DFT results

[DFT-r2SCAN] Zn4BeS5 (space group I-4m2), (1110) slab, Zn4BeS5-terminated, with Zn4BeS5 beneath, from the bulk band edges: ionization energy = 6.30 eV
[DFT-r2SCAN] PtIn6Ga2O8 (space group Fm-3m), (331) slab, terminated by In2O (out of In3GaO), with a half-occupied layer of O, 2 O, InGa (out of In3GaO) and Pt beneath, from the bulk band edges: ionization energy = 4.84 eV
[DFT-HSE06] germanium monoxide (space group Pca21), (120) slab, Ge-terminated, with O beneath, from the bulk band edges: ionization energy = 5.29 eV
[DFT-HSE06] magnesium metastannate (space group R3c), (11-20) slab, O-terminated, with 2 O beneath, from the bulk band edges: ionization energy = 9.04 eV